crystal	system	method	remark	result
Si3N4 (amorphous, surface NH2: 4.3 nm⁻², surface NH: 4.3 nm⁻²)	etch step (*N)3SiF + H2O(g) → (*N)2SiF(OH) + *NH (H2O breaking the Si-N back bond), site: Si, initial bonds: F 1.61 Å, N 1.74 Å, N 1.74 Å, N 1.75 Å, bond broken: 1.74 Å, cell area: 1.16 nm²	transition-state theory on rev-vdW-DF2//r2SCAN+rVV10	r2SCAN+rVV10 missed its lab check on barriers; a lower path may exist; its edge-sharing tetrahedra may be unusually reactive; one patch of a glass that a learned potential made; one site of one small amorphous model; the surface is metastable, as it has a lower form	base-10 logarithm of the reaction rate in s⁻¹ per unoccupied site, starting from the gaseous reactant at 1 Torr and 25 °C -23.2; base-10 logarithm of the reaction rate in s⁻¹ per unoccupied site, starting from the gaseous reactant at 1 Torr and 250 °C -12.4; base-10 logarithm of the reaction rate in s⁻¹ per unoccupied site, starting from the gaseous reactant at 1 Torr and 600 °C -6.5; common logarithm of the rate coefficient in s⁻¹ for crossing the barrier from the adsorbed state at 25 °C -22.0; common logarithm of the rate coefficient in s⁻¹ for crossing the barrier from the adsorbed state at 250 °C -7.6; common logarithm of the rate coefficient in s⁻¹ for crossing the barrier from the adsorbed state at 600 °C 0.1
4H-SiC(0001), with one H on each top Si atom	reaction Si-H* + Si2Cl6 → Si-Si(SiCl3)Cl2* + HCl (ligand exchange on a hydrogen-ended surface; SiCl3 = trichlorosilyl), calculated in a cell of 0.98 square nanometers	transition-state theory on HSE06-D3(BJ)//r2SCAN+rVV10 with a ωB97M-V cluster correction	not checked against measurements; on the hexagonally stacked one of this polytype's two terraces	base-10 logarithm of the forward reaction rate (s⁻¹ per vacant site) for the gaseous reactant at 1 Torr and 100 °C -42.5; base-10 logarithm of the forward reaction rate (s⁻¹ per vacant site) for the gaseous reactant at 1 Torr and 200 °C -33.4; base-10 logarithm of the forward reaction rate (s⁻¹ per vacant site) for the gaseous reactant at 1 Torr and 300 °C -27.4; base-10 logarithm of the forward reaction rate (s⁻¹ per vacant site) for the gaseous reactant at 1 Torr and 400 °C -23.1; common logarithm of the rate coefficient in s⁻¹ for reaction from the adsorbed state at T = 100 °C -37.2; common logarithm of the rate coefficient in s⁻¹ for reaction from the adsorbed state at T = 200 °C -26.6